Computed values

Crystal, Space group, System, Theory, Remark, Result
Ga2AlB2P5, "R3m, No. 160", -, HSE06 hybrid DFT, doubtful: it includes the strain energy of another functional's geometry, ΔH_f -0.3 eV per atom
BeCdPb2As4, "I-4, No. 82", "-3.6% uniaxial strain along [110], other dimensions held", r2SCAN meta-GGA, -, average nearest-neighbor distance 2.403 Å; minimum distance from Cd to its nearest neighbors 2.604 Å; maximum first-shell bond length around cadmium 2.607 Å
Ca4HgTe4S, "Immm, No. 71", -, HSE06 hybrid DFT, -, "calculated density 4.971 g/cc; average nearest-neighbor distance 2.998 Å; unit-cell edge length a 4.319 Å; cell length b 6.372 Å; c 21.93 Å; ⟨d_NN⟩ (Hg site, 6-fold coordination) 3.040 Å"
C10H10Br2N2Pd, "C2/m, No. 12", -, r2SCAN+rVV10, -, mean distance between the Br site and its first-shell neighbors 2.469 Å